Simulation summary

formula & system & theory & ratio of the Eckart tunneling-corrected to the uncorrected rate constant for the highest TS at 100 °C & ratio of the Eckart tunneling-corrected to the uncorrected rate constant for the highest TS at 200 °C & ratio of the Eckart tunneling-corrected to the uncorrected rate constant for the highest TS at 300 °C & ratio of the Eckart tunneling-corrected to the uncorrected rate constant for the highest TS at 400 °C \\
\hline
reaction of PtF6 with CH3OH to form Pt(CH3O)F5 and HF in the gas phase & - & ωB97M-V//ωB97X-D3(BJ) & 1 & 1 & 1 & 1 \\
MoO2Cl2(g) + CH3C(O)OH(g) → MoO2(CH3C(O)O)Cl(g) + HCl(g) & - & ωB97M-V//ωB97X-D3(BJ) & 1 & 1 & 1 & 1 \\
reaction of Ta(CH3O)3Cl2 with CH3OH to form Ta(CH3O)4Cl and HCl in the gas phase & - & ωB97M-V//ωB97X-D3(BJ) & 1 & 1 & 1 & 1 \\
oxidative addition Pt(CH3)2(g) + HF(g) → PtH(CH3)2F(g) & - & ωB97M-V//ωB97X-D3(BJ) & 1.9 & 1.5 & 1.3 & 1.2 \\
gas-phase protolysis Ru(dmpd)2 + CH3OH → Ru(CH3O)(dmpd) + Hdmpd & Hdmpd: 2,4-dimethyl-1,3-pentadiene, dmpd: 2,4-dimethylpentadienyl & ωB97M-V//ωB97X-D3(BJ) & 1 & 1 & 1 & 1 \\
the gas-phase ligand exchange RuOF4 + TiCl4 → RuOClF3 + TiCl3F & - & ωB97M-V//ωB97X-D3(BJ) & 1 & 1 & 1 & 1 \\
gas-phase ligand-exchange reaction YCl3 + SiH2I2 → YCl2I + SiH2ClI & - & ωB97M-V//ωB97X-D3(BJ) & 1 & 1 & 1 & 1 \\
the gas-phase oxidative addition IrCl3 + SiH2Cl2 → IrH(SiHCl2)Cl3 & - & ωB97M-V//ωB97X-D3(BJ) & 1 & 1 & 1 & 1 \\
gas-phase reaction Mo(MeCp)(CO)(NO) + C6H5OH → MoH(OC6H5)(MeCp)(CO)(NO) & second reactant: a molecular model of a phenolic hydroxyl; surface modeled: an oxidised carbon mask, or a resist & ωB97M-V//ωB97X-D3(BJ) & 1 & 1 & 1 & 1 \\
gas-phase ligand exchange MoO2(acac)2 + SiH3N(CH3)2 → MoO2(N(CH3)2)(acac) + SiH3OC(CH3)(CHC(CH3)(O)) & acac: acetylacetonate & ωB97M-V//ωB97X-D3(BJ) & 1 & 1 & 1 & 1 \\
addition reaction VOCl3 + Si2H6 → V(SiH3O)(SiH3)Cl3 in the gas phase & - & ωB97M-V//ωB97X-D3(BJ) & 1.1 & 1 & 1 & 1 \\
vapor-phase SiHCl insertion into a bond of MoO2Br2 producing MoO2(SiHBrCl)Br & - & ωB97M-V//ωB97X-D3(BJ) & 1 & 1 & 1 & 1 \\